First-principles data

| formula | symmetry | case | functional | remark | result |
|---|---|---|---|---|---|
| tetragonal PrSF (100) | P4/nmm | 5.8 Å film | PBEsol | - | surface energy 0.83 J/m² |
| MgPd3Au3 | P63/m | (10-10) surface, 12.8 Å film | r2SCAN+D3(BJ)-ATM | - | surface energy 1.52 J/m² |
| LiCrSe2 | - | slab cut parallel to the (11-20) plane, about 7 Å thick ({110} on the underlying cubic axes), with Cu for the outermost Li | PBEsol | - | density of states within about 0.2 eV of the Fermi level 0.297 states/eV per atom; spin polarisation near the Fermi level 100 %; largest spin moment on one atom 2.993 μB |
| WMoVSe6 | - | neutral Mo-on-Se antisite (next to 2 Mo and 1 W) in a sheet, 27-atom cell | BEEF-vdW | doubtful | ionization potential 4.94 eV |